{"formula": "UCrB4", "sg": "Pbam", "xc": "r²SCAN", "states at Fermi level with spin-orbit coupling [per eV per atom]": 0.52}
{"formula": "monoclinic platinum indium germanide PtInGe", "sg": "C2/m", "xc": "r²SCAN", "states at Fermi level with spin-orbit coupling [per eV per atom]": 0.34}
{"formula": "tetragonal manganese rhodium antimonide Mn3Rh4Sb", "sg": "I4/mmm", "xc": "r²SCAN", "states at Fermi level with spin-orbit coupling [per eV per atom]": 0.20}
{"formula": "Sc6Au5In", "sg": "Immm", "xc": "r²SCAN", "states at Fermi level with spin-orbit coupling [per eV per atom]": 0.58}
{"formula": "tetragonal CrRu2Ir intermetallic", "sg": "P4/mmm", "xc": "r²SCAN", "states at Fermi level with spin-orbit coupling [per eV per atom]": 1.20, "cohesive energy with spin-orbit coupling [eV/atom]": 5.56}
{"formula": "orthorhombic MoIr2 intermetallic", "sg": "Cmcm", "xc": "r²SCAN", "states at Fermi level with spin-orbit coupling [per eV per atom]": 0.67}
{"formula": "Sc2MnPt9", "sg": "P4/mmm", "xc": "r²SCAN", "states at Fermi level with spin-orbit coupling [per eV per atom]": 0.80, "cohesive energy with spin-orbit coupling [eV/atom]": 5.68}
{"formula": "tetragonal PdPtAgAl intermetallic", "sg": "P4mm", "xc": "r²SCAN", "states at Fermi level with spin-orbit coupling [per eV per atom]": 0.26}